Calculated properties

bilayer MoSSe with the Se–Se interface (S–Mo–Se/Se–Mo–S) and AbA BcB stacking, sites lettered from the bottom, anions in capitals, in an applied vertical field D/ε0, positive upward, atoms held fixed, steps are vacuum above minus below, without the applied field's own drop by DFT (LDA) (remark: not checked against measurements) => potential step under an external out-of-plane electric field of -2 V/nm -2211.6 mV, potential step under an external out-of-plane electric field of -1 V/nm -1131.1 mV, potential step under an external out-of-plane electric field of -0.4 V/nm -482.9 mV, potential step under an external out-of-plane electric field of 0 V/nm -50.6 mV, potential step under an external out-of-plane electric field of 0.4 V/nm 381.6 mV, potential step under an external out-of-plane electric field of 1 V/nm 1029.7 mV
α-In2Se3-type monolayer of Ga2Se3 in its polar form, the polar form is taken with its fourfold metal below and sixfold above, in an applied vertical field D/ε0, positive upward, atoms held fixed, steps are vacuum above minus below, without the applied field's own drop by r²SCAN+rVV10 (remark: not checked against measurements) => potential step under an external out-of-plane electric field of -2 V/nm -2899.5 mV, potential step under an external out-of-plane electric field of -1 V/nm -2092.6 mV, potential step under an external out-of-plane electric field of -0.4 V/nm -1608.3 mV, potential step under an external out-of-plane electric field of 0 V/nm -1285.3 mV, potential step under an external out-of-plane electric field of 0.4 V/nm -962.3 mV, potential step under an external out-of-plane electric field of 1 V/nm -477.7 mV
AbA CaC-stacked parallel heterobilayer of MoSe2 atop WSe2, sites lettered from the bottom, anions in capitals, strained to a common lattice, in an applied vertical field D/ε0, positive upward, atoms held fixed, steps are vacuum above minus below, without the applied field's own drop by rev-vdW-DF2 (remark: not checked against measurements) => potential step under an external out-of-plane electric field of -2 V/nm -2258.9 mV, potential step under an external out-of-plane electric field of -1 V/nm -1122.7 mV, potential step under an external out-of-plane electric field of -0.4 V/nm -440.9 mV, potential step under an external out-of-plane electric field of 0 V/nm 13.1 mV, potential step under an external out-of-plane electric field of 0.4 V/nm 467.4 mV, potential step under an external out-of-plane electric field of 1 V/nm 1148.7 mV
polar AbA BcB configuration of parallel bilayer WSe2, sites lettered from the bottom, anions in capitals, in an applied vertical field D/ε0, positive upward, atoms held fixed, steps are vacuum above minus below, without the applied field's own drop by HSE06 on r²SCAN+rVV10 geometries (remark: not checked against measurements) => potential step under an external out-of-plane electric field of -2 V/nm -2244.0 mV, potential step under an external out-of-plane electric field of 0 V/nm -44.7 mV, potential step under an external out-of-plane electric field of 2 V/nm 2154.4 mV
parallel-stacked BN bilayer with the top-layer anions directly above the bottom-layer cations, sites lettered from the bottom, anions in capitals, in an applied vertical field D/ε0, positive upward, atoms held fixed, steps are vacuum above minus below, without the applied field's own drop by DFT (LDA) (remark: not checked against measurements) => potential step under an external out-of-plane electric field of -2 V/nm -680.5 mV, potential step under an external out-of-plane electric field of -1 V/nm -264.7 mV, potential step under an external out-of-plane electric field of -0.4 V/nm -15.2 mV, potential step under an external out-of-plane electric field of 0 V/nm 151.3 mV, potential step under an external out-of-plane electric field of 0.4 V/nm 317.8 mV, potential step under an external out-of-plane electric field of 1 V/nm 567.4 mV
parallel bilayer GaS with AbbA BccB stacking, sites lettered from the bottom, anions in capitals, in an applied vertical field D/ε0, positive upward, atoms held fixed, steps are vacuum above minus below, without the applied field's own drop by HSE06 on r²SCAN+rVV10 geometries (remark: not checked against measurements) => potential step under an external out-of-plane electric field of -2 V/nm -2464.7 mV, potential step under an external out-of-plane electric field of 0 V/nm -7.0 mV, potential step under an external out-of-plane electric field of 2 V/nm 2450.6 mV
α-In2Se3-type monolayer of Ga2S3 in its polar form, the polar form is taken with its fourfold metal below and sixfold above, in an applied vertical field D/ε0, positive upward, atoms held fixed, steps are vacuum above minus below, without the applied field's own drop by DFT (LDA) (remark: not checked against measurements) => potential step under an external out-of-plane electric field of -2 V/nm -3010.6 mV, potential step under an external out-of-plane electric field of -1 V/nm -2263.0 mV, potential step under an external out-of-plane electric field of -0.4 V/nm -1814.4 mV, potential step under an external out-of-plane electric field of 0 V/nm -1515.0 mV, potential step under an external out-of-plane electric field of 0.4 V/nm -1215.6 mV, potential step under an external out-of-plane electric field of 1 V/nm -766.5 mV
van der Waals stack of two oppositely oriented PtSe2 monolayers in the AbC AcB arrangement, sites lettered from the bottom, anions in capitals, in an applied vertical field D/ε0, positive upward, atoms held fixed, steps are vacuum above minus below, without the applied field's own drop by r²SCAN+rVV10 (remark: not checked against measurements) => potential step under an external out-of-plane electric field of -2 V/nm -1922.6 mV, potential step under an external out-of-plane electric field of -1 V/nm -920.7 mV, potential step under an external out-of-plane electric field of -0.4 V/nm -319.9 mV, potential step under an external out-of-plane electric field of 0 V/nm 80.6 mV, potential step under an external out-of-plane electric field of 0.4 V/nm 481.3 mV, potential step under an external out-of-plane electric field of 1 V/nm 1081.9 mV
pair of parallel-oriented MoSi2N4 septuple layers stacked AbBcBbA BcCaCcB from bottom to top, sites lettered from the bottom, anions in capitals, in an applied vertical field D/ε0, positive upward, atoms held fixed, steps are vacuum above minus below, without the applied field's own drop by rev-vdW-DF2 (remark: not checked against measurements) => potential step under an external out-of-plane electric field of -2 V/nm -2997.5 mV, potential step under an external out-of-plane electric field of -1 V/nm -1430.8 mV, potential step under an external out-of-plane electric field of -0.4 V/nm -490.9 mV, potential step under an external out-of-plane electric field of 0 V/nm 135.7 mV, potential step under an external out-of-plane electric field of 0.4 V/nm 762.3 mV, potential step under an external out-of-plane electric field of 1 V/nm 1702.3 mV
a 3-layer stack of WS2 in AbA CaC AbA stacking, sites lettered from the bottom, anions in capitals, in an applied vertical field D/ε0, positive upward, atoms held fixed, steps are vacuum above minus below, without the applied field's own drop by rev-vdW-DF2 (remark: not checked against measurements) => potential step under an external out-of-plane electric field of -2 V/nm -3118.3 mV, potential step under an external out-of-plane electric field of -1 V/nm -1559.0 mV, potential step under an external out-of-plane electric field of -0.4 V/nm -623.7 mV, potential step under an external out-of-plane electric field of 0 V/nm 0.0 mV, potential step under an external out-of-plane electric field of 0.4 V/nm 623.7 mV, potential step under an external out-of-plane electric field of 1 V/nm 1559.0 mV
4-layer stack of H-MoTe2 in AbA BcB CaC AbA stacking, sites lettered from the bottom, anions in capitals, in an applied vertical field D/ε0, positive upward, atoms held fixed, steps are vacuum above minus below, without the applied field's own drop by r²SCAN+rVV10 (remark: not checked against measurements) => potential step under an external out-of-plane electric field of -2 V/nm -5198.7 mV, potential step under an external out-of-plane electric field of -1 V/nm -2670.0 mV, potential step under an external out-of-plane electric field of -0.4 V/nm -1165.6 mV, potential step under an external out-of-plane electric field of 0 V/nm -157.6 mV, potential step under an external out-of-plane electric field of 0.4 V/nm 850.4 mV, potential step under an external out-of-plane electric field of 1 V/nm 2362.3 mV
R-stacked WS2(top)/MoS2(bottom) bilayer in the AbA BcB registry, sites lettered from the bottom, anions in capitals, strained to a common lattice, in an applied vertical field D/ε0, positive upward, atoms held fixed, steps are vacuum above minus below, without the applied field's own drop by DFT (LDA) (remark: not checked against measurements) => potential step under an external out-of-plane electric field of -2 V/nm -2109.4 mV, potential step under an external out-of-plane electric field of -1 V/nm -1074.8 mV, potential step under an external out-of-plane electric field of -0.4 V/nm -454.1 mV, potential step under an external out-of-plane electric field of 0 V/nm -40.3 mV, potential step under an external out-of-plane electric field of 0.4 V/nm 373.3 mV, potential step under an external out-of-plane electric field of 1 V/nm 994.3 mV